Calculated properties

DFT (PBEsol) gives TiNiAl<sub>2</sub> [I4/mmm] (+4.5% uniaxial strain along [001]) a DOS within ~0.2 eV of E<sub>F</sub> of 1.072 states/eV per atom, a mean Fermi speed of 2.031 10⁵ m/s and a maximum local spin moment of 0.000 Bohr magnetons.
PET-MAD-S 1.6 (machine-learned potential) gives LiLaW<sub>2</sub>O<sub>8</sub> [I-4] a volume of 13.4 Å3/atom.
r2SCAN meta-GGA gives RuNi<sub>3</sub>GeSi<sub>3</sub> [Pm] (remark: doubtful: it includes the strain energy of another functional's geometry) a ΔE<sub>f</sub> of -0.44 eV/atom.
MACE-MPA-0+D3(BJ) (machine-learned potential) predicts that Zn<sub>5</sub>C<sub>2</sub>Te [P-62m] (-1% biaxial strain in the (0001) plane) has a volume of 16.4 Å3/atom.